Computed values

Formula & Symmetry & Case & Theory & Remark & Result \\
\hline
RbNaGe$_{2}$As$_{2}$ & P3m1 & - & r2SCAN+rVV10 & - & formation energy -0.36 eV per atom \\
CaLaNiCu & Amm2 & - & r²SCAN & - & mean Bader basin volume (Ca) 15.4 Å³; mean Bader basin volume (La) 26.3 Å³; mean Bader basin volume (Ni) 24.8 Å³; mean Bader basin volume (Cu) 26.4 Å³ \\
KBe2GaCl6 & C2/c & - & r2SCAN+rVV10 & - & mean Bader charge (K) 0.88 e; mean Bader charge (Be) 1.72 e; mean Bader charge (Ga) 0.78 e; mean Bader charge (Cl) -0.85 e \\
TmPd₂Si₂ & I4/mmm & - & r²SCAN & - & permittivity at 633 nm (ε1) -5.6; permittivity at 633 nm (ε2) 12 \\
CoNiAl$_{2}$ & P4/mmm & - & r²SCAN & - & site moments (Co) 0.99 μB; site moments (Ni) 0.20 μB \\
Y7Co3 & P21 & - & r²SCAN & - & volume 25.3 Å³ per atom \\
Cr$_{6}$GaAl & Pm$\bar{3}$ & - & r²SCAN & - & colour CIELAB (L*) 75; colour CIELAB (a*) -2; colour CIELAB (b*) -1; colour CIELAB (C*) 2 \\
Fe$_{4}$GeAs$_{3}$ & Pm & - & r²SCAN & - & volume 14.0 Å³ per atom \\
Au$_{4}$Al & P2$_{1}$3 & - & r²SCAN & - & field gradient Vzz (Al) 0.17 ×10²¹ V/m²; field gradient's asymmetry (Al) 0.00; quadrupole coupling size (Al) 0.615 MHz; highest NQR line (Al) 0.185 MHz \\
Sc$_{3}$P$_{2}$Te & P6$_{3}$/mmc & - & r²SCAN & - & reflectance (450 nm) 38 %; reflectance (550 nm) 35 %; reflectance (633 nm) 31 %; reflectance (650 nm) 32 % \\
ScCoGa4 & Cmcm & - & r²SCAN & - & elastic constant (C44) 42.6 GPa; elastic constant (C55) 66.9 GPa; elastic constant (C66) 44.8 GPa \\
KCdBe$_{2}$F$_{8}$ & C2/m & - & r²SCAN & - & mean electron effective mass 14.00 electron masses \\
manganese tetrathiomolybdate (MnMoS$_{4}$) & Cmm2 & - & r2SCAN+rVV10 & elastically unstable & elastic constant (C44) -6.4 GPa; elastic constant (C55) 55.2 GPa; elastic constant (C66) 23.4 GPa \\
Mg2Ru5SiP2 & P4/mbm & - & r²SCAN & - & mean Bader charge (Mg) 1.64 e; mean Bader charge (Ru) -0.58 e; mean Bader charge (Si) 0.36 e; mean Bader charge (P) -0.38 e \\
MnNiAs & F$\bar{4}$3m & - & r²SCAN & - & formation energy -0.41 eV per atom \\
Rb$_{2}$PdH$_{4}$ & P4$_{2}$/mnm & - & HSE & - & calculated band gap 4.33 eV \\
BaZn$_{3}$In$_{2}$O$_{7}$ & P6$_{3}$mc & - & r²SCAN & - & distance to the next valence band 0.00 eV \\
YbMg & Pm-3m & - & r²SCAN & - & nearest neighbours (Yb–Mg) 3.34 Å \\
Ba2Pd4InSn & P-3m1 & - & r²SCAN & - & permittivity at 633 nm (ε1) -1.7; permittivity at 633 nm (ε2) 6.8 \\
NiPt & Pmc21 & - & r²SCAN & - & states at Fermi level with spin-orbit coupling 1.09 per eV per atom; cohesive energy with spin-orbit coupling 4.94 eV/atom \\
CdPdNpO6 & P-31c & - & r²SCAN & - & largest spin moment within a sphere 1.04 μB \\
triclinic bikitaite (LiAlSi$_{2}$O$_{6}$·H$_{2}$O) & - & - & r²SCAN & - & elastic constant (C44) 37.4 GPa; elastic constant (C55) 46.6 GPa; elastic constant (C66) 25.7 GPa; elastic constant (C14) -4.7 GPa; elastic constant (C15) -0.1 GPa; elastic constant (C16) -1.9 GPa \\
YbHgO$_{2}$ & R$\bar{3}$m & - & HSE & - & calculated band gap 0.00 eV \\
Ca$_{2}$AuP & Amm2 & - & r²SCAN & - & formation energy -1.06 eV per atom \\
MnAmSe$_{3}$ & Cmcm & - & r²SCAN & - & calculated band gap 0.00 eV \\
Zr$_{3}$Al$_{2}$ & P4$_{2}$/mnm & - & r²SCAN & - & elastic constant (C11) 194 GPa; elastic constant (C12) 64.8 GPa; elastic constant (C13) 79.4 GPa; elastic constant (C33) 165 GPa; elastic constant (C44) 84.3 GPa; elastic constant (C66) 74.2 GPa \\
Ti$_{3}$Ni$_{4}$Bi$_{4}$ & I$\bar{4}$2m & - & r²SCAN & - & bulk modulus 109 GPa \\
WFeNiIr & I$\bar{4}$m2 & 193Ir Mössbauer spectrum & r²SCAN & - & isomer shift against Ir metal (Ir) 1.25 mm/s \\
Sc$_{5}$Bi$_{3}$S & P6$_{3}$/mcm & - & r²SCAN & - & formation energy -1.05 eV per atom \\
Yb$_{2}$CdO$_{2}$(SO$_{4}$) & P$\bar{1}$ & - & r²SCAN & - & electrons per atom (filled shells, S 3p) 1.2; band centre from the Fermi level (filled shells, S 3p) -10.88 eV; electrons per atom (filled shells, O 2p) 4.8; band centre from the Fermi level (filled shells, O 2p) -6.07 eV \\
Na$_{4}$Sc$_{3}$InS$_{8}$ & R$\bar{3}$m & - & r²SCAN & - & calculated band gap 1.71 eV \\
CuMgSi$_{4}$O$_{10}$ & P4/ncc & - & r²SCAN & - & site moments (Cu) 0.71 μB \\